Computed values

Compound, Space group, Functional, Remark, Enthalpy of formation [eV atom⁻¹]
NiFe3, Pmmm, BLYP, doubtful: it includes the strain energy of another functional's geometry, 0.1
Cd3BeSeTe3, Pmm2, PBEsol+D3, doubtful: it includes the strain energy of another functional's geometry, -0.4
orthorhombic LiAuS, Cmcm, vdW-DF3-opt2, -, -0.7
Mg2Y2Cu2As3P, Cm, DFT-PBEsol, -, -0.8
tetragonal Cs2RuClBr5, I4mm, DFT-r2SCAN, -, -1.4
tetragonal Cs2SiCl5I, I4mm, DFT-r2SCAN, -, -1.7
Ru5Ir, P-62m, DFT (LDA), -, 0.0
cubic V6ZnAu, Pm-3, DFT-HSE06, doubtful, 0.0
HfWSe2Te2, P-6m2, r²SCAN+rVV10, -, -0.5
trigonal CaInAlGe2, P3m1, DFT-r2SCAN, -, -0.4
cubic Rb3PTe4, I-43m, SevenNet-l3i5 (machine-learned potential), -, -0.6
trigonal VPt2S3Se3, P3m1, optB88-vdW, doubtful: it includes the strain energy of another functional's geometry, -0.5
hexagonal Nb3CoAl3Ge2, P-62m, DFT-r2SCAN, -, -0.4
rhombohedral Cu5Mg, R32, SOGGA, -, 0.0
AlPOTe3, P1, mBEEF, -, -0.7
tetragonal CaTa2O6, P4/mmm, r²SCAN+rVV10, -, -3.3